Computed values

Q: What does r2SCAN give for orthorhombic V3O8 (Cmmm) (remark: the magnetic order is undecided)?
A: The net spin moment is 0.09 μB per atom.

Task: estimate the rev-vdW-DF2 result for orthorhombic Ta3N (Immm).
Answer: net spin moment 0.00 μB per atom

Task: estimate the r2SCAN+U+rVV10 result for LiCaMgFeO4 (P21/m).
Answer: net spin moment 0.00 μB per atom

Q: What does r2SCAN+rVV10 give for orthorhombic RbCuTeS3 (Pmn21)?
A: The net spin moment is 0.00 μB per atom.

Task: estimate the r2SCAN result for orthorhombic ScHfTi (Ama2) (remark: the magnetic order is undecided).
Answer: net spin moment 0.00 μB per atom

Task: estimate the r2SCAN+rVV10 result for orthorhombic Al9Sb7Te3 (Imm2).
Answer: net spin moment 0.00 μB per atom

Q: What does r2SCAN give for ZnAu2SnS4 (C2/m)?
A: The net spin moment is 0.00 μB per atom.

Q: What does HSE06 give for monoclinic Cu3Hg2Ga3Ge4Te16 (P2)?
A: The net spin moment is 0.00 μB per atom.

Task: estimate the r2SCAN result for CaYHf2N4 (Imma).
Answer: net spin moment 0.00 μB per atom

Task: estimate the r2SCAN result for Ti6Sn2C (P-3m1) (remark: the magnetic order is undecided).
Answer: net spin moment 0.00 μB per atom

Q: What does r2SCAN+rVV10 give for monoclinic Na2NbSe3 (C2/m)?
A: The net spin moment is 0.00 μB per atom.

Task: estimate the r2SCAN result for Zr5ReOs4 (P4/m).
Answer: net spin moment 0.00 μB per atom

Task: estimate the r2SCAN+rVV10 result for Ba2AuP (P21/m).
Answer: net spin moment 0.00 μB per atom

Task: estimate the r2SCAN result for Al3BC (P3m1).
Answer: net spin moment 0.00 μB per atom

Q: What does r2SCAN+rVV10 give for orthorhombic Hf2OS3 (Pnma)?
A: The net spin moment is 0.00 μB per atom.

Task: estimate the r2SCAN result for orthorhombic copper scandium oxide (CuScO2) (Pna21).
Answer: net spin moment 0.00 μB per atom

Task: estimate the r2SCAN result for CaAuO2 (Cmce).
Answer: net spin moment 0.00 μB per atom

Task: estimate the r2SCAN result for tetragonal LiAl2AsS2 (I-4m2).
Answer: net spin moment 0.00 μB per atom

Task: estimate the r2SCAN result for orthorhombic YRe2SiC (Cmcm).
Answer: net spin moment 0.00 μB per atom

Q: What does r2SCAN give for orthorhombic scandium tantalate (ScTaO4) (Cmmm)?
A: The net spin moment is 0.00 μB per atom.

Q: What does r2SCAN+rVV10 give for triclinic Ga9As8N (P1)?
A: The net spin moment is 0.00 μB per atom.

Q: What does HSE06 give for Si5C6 (R-3c)?
A: The net spin moment is 0.00 μB per atom.

Q: What does r2SCAN give for tetragonal Hf2Nb9Tc (P4/mmm)?
A: The net spin moment is 0.00 μB per atom.

Task: estimate the PBEsol result for orthorhombic HfNb5InSb (Pmm2).
Answer: net spin moment 0.00 μB per atom

Q: What does r2SCAN+rVV10 give for Na4ZnP2 (R-3m)?
A: The net spin moment is 0.00 μB per atom.

Q: What does r2SCAN+U+rVV10 give for VF4 (Pmna)?
A: The net spin moment is 0.00 μB per atom.

Task: estimate the r2SCAN+rVV10 result for orthorhombic Ga2GeSbAs (Imm2).
Answer: net spin moment 0.00 μB per atom

Task: estimate the r2SCAN result for K3GeBS5 (P-1).
Answer: net spin moment 0.00 μB per atom

Task: estimate the HSE06 result for orthorhombic strontium stannate (Pnma).
Answer: net spin moment 0.00 μB per atom

Q: What does r2SCAN give for tetragonal YLF (LiYF4) (I41/amd)?
A: The net spin moment is 0.00 μB per atom.

Task: estimate the r2SCAN result for trigonal Y3Ir5Cu (P-3m1).
Answer: net spin moment 0.00 μB per atom

Q: What does r2SCAN give for monoclinic NiIr7Si8 (Pm)?
A: The net spin moment is 0.00 μB per atom.